Relaxed structures from a DFT study of CH3CCH adsorbed on Al-terminated D023-ZrAl3(110)

They can include metastable forms and reference structures, such as a clean host or a free molecule. Learned potentials proposed many of the starting structures, and made any amorphous part.

A slab (Al66C3H4Zr18), relaxed in rev-vdW-DF2 with the first 48 atoms held:
91
Lattice="12.1265 0 0 -0.2084 12.1247 0 0 0 25" pbc="T T F"
Al 6.063 0 6
Al 0.993 1.01 6
Al 8.05 2.021 6
Al 2.979 3.031 6
Al 10.036 4.042 6
Al 4.966 5.052 6
Al -0.104 6.062 6
Al 6.952 7.073 6
Al 1.882 8.083 6
Al 8.938 9.094 6
Al 3.869 10.104 6
Al 10.925 11.114 6
Al 3.529 0.505 7.417
Zr 10.662 1.439 7.417
Zr 5.437 2.602 7.417
Al 0.444 3.537 7.417
Al 7.502 4.546 7.417
Zr 2.508 5.481 7.417
Zr 9.41 6.644 7.417
Al 4.416 7.579 7.417
Al 11.474 8.588 7.417
Zr 6.481 9.523 7.417
Zr 1.256 10.685 7.417
Al 8.389 11.62 7.417
Al 6.063 0 8.834
Al 0.993 1.01 8.834
Al 8.05 2.021 8.834
Al 2.979 3.031 8.834
Al 10.036 4.042 8.834
Al 4.966 5.052 8.834
Al -0.104 6.062 8.834
Al 6.952 7.073 8.834
Al 1.882 8.083 8.834
Al 8.938 9.094 8.834
Al 3.869 10.104 8.834
Al 10.925 11.114 8.834
Zr 3.451 0.581 10.25
Al 10.584 1.516 10.25
Al 5.515 2.525 10.25
Zr 0.522 3.46 10.25
Zr 7.423 4.623 10.25
Al 2.43 5.558 10.25
Al 9.488 6.567 10.25
Zr 4.495 7.502 10.25
Zr 11.396 8.665 10.25
Al 6.403 9.599 10.25
Al 1.334 10.608 10.25
Zr 8.467 11.543 10.25
Al 8.05 2.021 11.591
Al 10.038 4.052 11.593
Al 12.012 6.06 11.592
Al 1.882 8.083 11.591
Al 3.878 10.107 11.589
Al 5.852 12.115 11.589
Al 1.007 1.026 11.713
Al 2.964 3.017 11.713
Al 4.971 5.058 11.725
Al 6.946 7.066 11.715
Al 8.945 9.1 11.717
Al 10.918 11.109 11.725
Zr 10.659 1.48 13.037
Zr 5.437 2.562 13.034
Zr 2.467 5.482 13.037
Zr 1.295 10.686 13.034
Zr 9.361 6.69 13.197
Zr 6.527 9.476 13.202
Al 7.467 4.496 13.287
Al 4.37 7.542 13.297
Al 11.522 8.623 13.288
Al 8.424 11.665 13.298
Al 3.471 0.561 13.407
Al 0.497 3.484 13.407
Al 6.054 0.005 14.254
Al 8.048 2.02 14.278
Al 10.04 4.041 14.261
Al -0.104 6.058 14.261
Al 1.881 8.084 14.278
Al 3.862 10.112 14.254
Al 1.009 1.03 14.538
Al 2.96 3.014 14.538
Al 4.903 4.988 14.538
Al 6.729 6.836 14.453
Al 9.169 9.318 14.456
Al 10.986 11.177 14.537
C 8.457 7.576 15.285
C 7.4 8.615 15.324
H 8.834 7.205 16.254
C 6.889 9.108 16.668
H 5.805 8.935 16.769
H 7.035 10.196 16.774
H 7.4 8.605 17.508

A slab (Al66C3H4Zr18), relaxed in rev-vdW-DF2 with the first 48 atoms held:
91
Lattice="12.1265 0 0 -0.2084 12.1247 0 0 0 25" pbc="T T F"
Al 6.063 0 6
Al 0.993 1.01 6
Al 8.05 2.021 6
Al 2.979 3.031 6
Al 10.036 4.042 6
Al 4.966 5.052 6
Al -0.104 6.062 6
Al 6.952 7.073 6
Al 1.882 8.083 6
Al 8.938 9.094 6
Al 3.869 10.104 6
Al 10.925 11.114 6
Al 3.529 0.505 7.417
Zr 10.662 1.439 7.417
Zr 5.437 2.602 7.417
Al 0.444 3.537 7.417
Al 7.502 4.546 7.417
Zr 2.508 5.481 7.417
Zr 9.41 6.644 7.417
Al 4.416 7.579 7.417
Al 11.474 8.588 7.417
Zr 6.481 9.523 7.417
Zr 1.256 10.685 7.417
Al 8.389 11.62 7.417
Al 6.063 0 8.834
Al 0.993 1.01 8.834
Al 8.05 2.021 8.834
Al 2.979 3.031 8.834
Al 10.036 4.042 8.834
Al 4.966 5.052 8.834
Al -0.104 6.062 8.834
Al 6.952 7.073 8.834
Al 1.882 8.083 8.834
Al 8.938 9.094 8.834
Al 3.869 10.104 8.834
Al 10.925 11.114 8.834
Zr 3.451 0.581 10.25
Al 10.584 1.516 10.25
Al 5.515 2.525 10.25
Zr 0.522 3.46 10.25
Zr 7.423 4.623 10.25
Al 2.43 5.558 10.25
Al 9.488 6.567 10.25
Zr 4.495 7.502 10.25
Zr 11.396 8.665 10.25
Al 6.403 9.599 10.25
Al 1.334 10.608 10.25
Zr 8.467 11.543 10.25
Al 6.064 0.006 11.579
Al 8.044 2.02 11.578
Al 10.035 4.034 11.57
Al 3.873 10.102 11.571
Al 1.007 1.035 11.716
Al 2.96 3.041 11.725
Al 4.959 5.071 11.717
Al -0.089 6.065 11.656
Al 6.93 7.058 11.718
Al 1.875 8.069 11.671
Al 8.959 9.103 11.713
Al 10.916 11.092 11.712
Zr 10.644 1.419 13.035
Zr 5.439 2.605 13.045
Zr 9.401 6.624 13.04
Zr 6.498 9.54 13.039
Zr 1.278 10.705 13.039
Zr 2.466 5.522 13.165
Al 0.469 3.453 13.319
Al 4.489 7.553 13.341
Al 11.483 8.582 13.346
Al 3.465 0.589 13.394
Al 7.429 4.607 13.391
Al 8.469 11.541 13.434
Al 6.076 0.017 14.228
Al 8.039 2.009 14.227
Al 9.977 3.98 14.214
Al 3.928 10.184 14.213
Al 11.808 5.954 14.362
Al 1.983 8.328 14.392
Al 0.995 1.027 14.536
Al 2.942 3.004 14.531
Al 5.005 5.086 14.511
Al 6.942 7.07 14.532
Al 8.992 9.08 14.535
Al 10.942 11.062 14.535
C 1.232 5.829 15.552
C 2.143 6.857 15.693
H 1.299 4.977 16.259
H 4.078 7.387 16.581
C 3.137 6.868 16.828
H 3.376 5.848 17.18
H 2.688 7.412 17.678

A slab (Al66C3H4Zr18), relaxed in rev-vdW-DF2 with the first 48 atoms held:
91
Lattice="12.1265 0 0 -0.2084 12.1247 0 0 0 25" pbc="T T F"
Al 6.063 0 6
Al 0.993 1.01 6
Al 8.05 2.021 6
Al 2.979 3.031 6
Al 10.036 4.042 6
Al 4.966 5.052 6
Al -0.104 6.062 6
Al 6.952 7.073 6
Al 1.882 8.083 6
Al 8.938 9.094 6
Al 3.869 10.104 6
Al 10.925 11.114 6
Al 3.529 0.505 7.417
Zr 10.662 1.439 7.417
Zr 5.437 2.602 7.417
Al 0.444 3.537 7.417
Al 7.502 4.546 7.417
Zr 2.508 5.481 7.417
Zr 9.41 6.644 7.417
Al 4.416 7.579 7.417
Al 11.474 8.588 7.417
Zr 6.481 9.523 7.417
Zr 1.256 10.685 7.417
Al 8.389 11.62 7.417
Al 6.063 0 8.834
Al 0.993 1.01 8.834
Al 8.05 2.021 8.834
Al 2.979 3.031 8.834
Al 10.036 4.042 8.834
Al 4.966 5.052 8.834
Al -0.104 6.062 8.834
Al 6.952 7.073 8.834
Al 1.882 8.083 8.834
Al 8.938 9.094 8.834
Al 3.869 10.104 8.834
Al 10.925 11.114 8.834
Zr 3.451 0.581 10.25
Al 10.584 1.516 10.25
Al 5.515 2.525 10.25
Zr 0.522 3.46 10.25
Zr 7.423 4.623 10.25
Al 2.43 5.558 10.25
Al 9.488 6.567 10.25
Zr 4.495 7.502 10.25
Zr 11.396 8.665 10.25
Al 6.403 9.599 10.25
Al 1.334 10.608 10.25
Zr 8.467 11.543 10.25
Al 8.055 2.008 11.583
Al 10.036 4.042 11.585
Al -0.104 6.063 11.584
Al 1.898 8.079 11.584
Al 3.886 10.099 11.581
Al 5.862 12.112 11.569
Al 1.012 1.028 11.719
Al 2.961 3.01 11.718
Al 4.962 5.047 11.698
Al 10.93 11.117 11.7
Al 6.922 7.065 11.769
Al 8.945 9.122 11.768
Zr 10.662 1.462 13.041
Zr 5.446 2.573 13.032
Zr 2.483 5.476 13.038
Zr 9.418 6.638 13.047
Zr 1.291 10.675 13.033
Zr 6.504 9.501 13.194
Al 4.463 7.484 13.32
Al 8.481 11.565 13.333
Al 3.467 0.566 13.421
Al 0.512 3.468 13.416
Al 7.46 4.551 13.358
Al 11.467 8.633 13.368
Al 6.072 0.014 14.213
Al 8.054 2.009 14.24
Al 10.039 4.052 14.241
Al 12.014 6.061 14.241
Al 1.894 8.076 14.241
Al 3.865 10.092 14.23
Al 1.005 1.014 14.543
Al 2.975 3.019 14.542
Al 4.968 5.029 14.49
Al 10.958 11.115 14.496
Al 6.973 6.886 14.643
Al 9.128 9.073 14.67
C 6.537 8.525 15.65
C 7.525 9.488 15.769
H 5.618 8.621 16.258
H 7.998 11.502 16.493
C 7.423 10.606 16.778
H 6.374 10.9 16.969
H 7.84 10.253 17.738

A slab (Al66C3H4Zr18), relaxed in rev-vdW-DF2 with the first 48 atoms held:
91
Lattice="12.1265 0 0 -0.2084 12.1247 0 0 0 25" pbc="T T F"
Al 6.063 0 6
Al 0.993 1.01 6
Al 8.05 2.021 6
Al 2.979 3.031 6
Al 10.036 4.042 6
Al 4.966 5.052 6
Al -0.104 6.062 6
Al 6.952 7.073 6
Al 1.882 8.083 6
Al 8.938 9.094 6
Al 3.869 10.104 6
Al 10.925 11.114 6
Al 3.529 0.505 7.417
Zr 10.662 1.439 7.417
Zr 5.437 2.602 7.417
Al 0.444 3.537 7.417
Al 7.502 4.546 7.417
Zr 2.508 5.481 7.417
Zr 9.41 6.644 7.417
Al 4.416 7.579 7.417
Al 11.474 8.588 7.417
Zr 6.481 9.523 7.417
Zr 1.256 10.685 7.417
Al 8.389 11.62 7.417
Al 6.063 0 8.834
Al 0.993 1.01 8.834
Al 8.05 2.021 8.834
Al 2.979 3.031 8.834
Al 10.036 4.042 8.834
Al 4.966 5.052 8.834
Al -0.104 6.062 8.834
Al 6.952 7.073 8.834
Al 1.882 8.083 8.834
Al 8.938 9.094 8.834
Al 3.869 10.104 8.834
Al 10.925 11.114 8.834
Zr 3.451 0.581 10.25
Al 10.584 1.516 10.25
Al 5.515 2.525 10.25
Zr 0.522 3.46 10.25
Zr 7.423 4.623 10.25
Al 2.43 5.558 10.25
Al 9.488 6.567 10.25
Zr 4.495 7.502 10.25
Zr 11.396 8.665 10.25
Al 6.403 9.599 10.25
Al 1.334 10.608 10.25
Zr 8.467 11.543 10.25
Al 8.059 2.017 11.585
Al 10.036 4.042 11.584
Al 12.013 6.069 11.585
Al 1.878 8.093 11.585
Al 3.869 10.104 11.584
Al 5.862 12.116 11.585
Al 1.007 1.024 11.719
Al 2.971 3.022 11.718
Al 4.974 5.061 11.717
Al 6.938 7.059 11.719
Al 8.953 9.108 11.743
Al 10.91 11.098 11.746
Zr 10.669 1.455 13.042
Zr 5.461 2.58 13.046
Zr 2.486 5.504 13.046
Zr 9.404 6.629 13.042
Zr 6.466 9.516 13.043
Zr 1.273 10.692 13.041
Al 3.485 0.569 13.407
Al 0.509 3.494 13.407
Al 7.437 4.59 13.406
Al 4.462 7.515 13.406
Al 11.368 8.692 13.387
Al 8.497 11.515 13.387
Al 8.074 2.002 14.242
Al 10.036 4.042 14.227
Al 12 6.08 14.242
Al 1.864 8.107 14.242
Al 3.869 10.104 14.227
Al 5.874 12.103 14.242
Al 1.043 1.06 14.519
Al 2.983 3.034 14.519
Al 4.964 5.05 14.518
Al 6.905 7.025 14.518
Al 8.814 8.968 14.751
Al 11.051 11.244 14.761
C 9.45 9.597 16.521
C 10.4 10.563 16.482
H 10.799 10.953 17.44
C 8.905 9.025 17.802
H 9.062 7.934 17.85
H 7.815 9.181 17.877
H 9.38 9.482 18.688
